## low-density a-InGaZnO₄ model with ρ = 4.75 g·cm⁻³, O atom (bonded to 2 In, 1 Ga and 1 Zn; 2.55 Å from the defect) at an O vacancy (charge +2; the missing O was bonded to 1 In, 1 Ga and 1 Zn; nearest metals Zn at 2.0 Å, In at 2.3 Å, Ga at 2.9 Å, Zn at 3.2 Å and Ga at 3.3 Å)
r²SCAN results
remark: not checked against measurements; a learned potential made the glass; without the cell's charged background, about 0.2 eV higher per unit of positive charge; with the core hole its sign may differ
initial-state chemical shift of the O 1s binding energy from its mean in the defect-free film: 0.58 eV
initial-state O 1s core-level binding energy shift relative to the same atom in the defect-free structure: 0.44 eV